DFT results

Crystal; System; Theory; Remark; Result
Ti at the Σ3 STGB (boundary plane (111), tilt axis [11̄0]) in bcc W; on W sites, solute coverage 2.87 atoms/nm²; PBEsol + Landauer transport; "the same calculation in r2SCAN missed its lab check on pure metals' clean boundaries; the solute hardly binds there; the solute's site lies off the boundary plane; the functionals differ widely on the added resistance; may not be converged"; "excess specific resistance relative to the clean boundary -0.040 fΩ m²; RA product 1.37 fΩ m²; mean probability of electron backscattering at the interface 56.1 %; area-normalized Landauer conductance 0.4082 ×10¹⁵ S/m²"
Ru impurity in a Σ7 [1̄11](321) symmetric tilt boundary of FCC Rh; on Rh sites, solute coverage 3.7 atoms/nm²; r2SCAN + Landauer transport; "this method missed its lab check on pure metals' clean boundaries; may not be converged"; "excess specific resistance relative to the clean boundary 0.036 fΩ m²; RA product 0.539 fΩ m²; mean probability of electron backscattering at the interface 55.5 %; area-normalized Landauer conductance 1.029 ×10¹⁵ S/m²"
Al-for-Ni substitution at the (111) twin boundary of MnP-structure NiSi; boundary loaded with 0.88 solute atoms per nm²; PBEsol + Landauer transport; "the same calculation in r2SCAN missed its lab check on pure metals' clean boundaries; may not be converged"; "excess specific resistance relative to the clean boundary -0.040 fΩ m²; RA product 1.43 fΩ m²; mean probability of electron backscattering at the interface 47.1 %; area-normalized Landauer conductance 0.3290 ×10¹⁵ S/m²"
Si at the grain boundary of a Σ5 (001) twist bicrystal of fcc Al; on Al sites, solute coverage 2.51 atoms/nm²; r2SCAN + Landauer transport; "this method missed its lab check on pure metals' clean boundaries; the solute changed the boundary's structure; may not be converged"; "excess specific resistance relative to the clean boundary 0.013 fΩ m²; RA product 0.295 fΩ m²; mean probability of electron backscattering at the interface 30.2 %; area-normalized Landauer conductance 1.023 ×10¹⁵ S/m²"
Ni at the Σ9 (111)/(-1-15)[1-10] asymmetric tilt grain boundary in fcc Cu; substituting for Cu, 1.0 solute atoms per nm²; LAK + Landauer transport; "the same calculation in r2SCAN missed its lab check on pure metals' clean boundaries; a lower structure may exist; the solute hardly binds there; the solute's site lies off the boundary plane; may not be converged"; "excess specific resistance relative to the clean boundary 0.007 fΩ m²; RA product 0.153 fΩ m²; mean electron reflectance with the (111) grain as the incident side 14.2 %; mean electron reflectance with the (1̄1̄5) grain as the incident side 15.0 %; area-normalized Landauer conductance 0.9571 ×10¹⁵ S/m²"
Zn at the Σ7 (321) symmetric tilt boundary with a [1̄11] tilt axis in bcc molybdenum; on Mo sites, solute coverage 1.08 atoms/nm²; r2SCAN + Landauer transport; "this method missed its lab check on pure metals' clean boundaries; may not be converged"; "excess specific resistance relative to the clean boundary 0.096 fΩ m²; RA product 0.862 fΩ m²; mean probability of electron backscattering at the interface 50.7 %; area-normalized Landauer conductance 0.5878 ×10¹⁵ S/m²"
Mg at the (112̄2)[11̄00] symmetric tilt grain boundary in hcp Ru; on Ru sites, solute coverage 1.06 atoms/nm²; LAK + Landauer transport; "the same calculation in r2SCAN missed its lab check on pure metals' clean boundaries; may not be converged"; "excess specific resistance relative to the clean boundary 0.095 fΩ m²; RA product 0.489 fΩ m²; mean probability of electron backscattering at the interface 45.2 %; area-normalized Landauer conductance 0.9243 ×10¹⁵ S/m²"
Σ3 (111)[11̄0] symmetric tilt grain boundary of CsCl-structured NiAl with substitutional Mg on Ni sites; boundary loaded with 7.04 solute atoms per nm²; PBEsol + Landauer transport; "the same calculation in r2SCAN missed its lab check on pure metals' clean boundaries; the solute changed the boundary's structure; may not be converged"; "excess specific resistance relative to the clean boundary 1.05 fΩ m²; RA product 1.73 fΩ m²; mean probability of electron backscattering at the interface 65.2 %; area-normalized Landauer conductance 0.3767 ×10¹⁵ S/m²"